RPBE//r2SCAN+rVV10 predicts that the etch step (*O)3SiF + F(g) → (*O)2SiF2 + *O• (F• breaking the Si-O back bond, from the Si side) on α-cristobalite SiO2(101), θ(F) = 4.9 nm⁻² (1.63 nm² surface cell) (remark: r2SCAN+rVV10 missed its lab check on barriers; a barrierless path may exist; semilocal DFT tends to lower or remove radicals' barriers) has an activation barrier relative to the adsorbed state of 0.02 eV, an energy of the TS referenced to the separated reactants of -0.17 eV, an activation energy of the reverse reaction of 0.73 eV and an overall activation energy, taken as the largest climb from any state to a later one of 0.02 eV.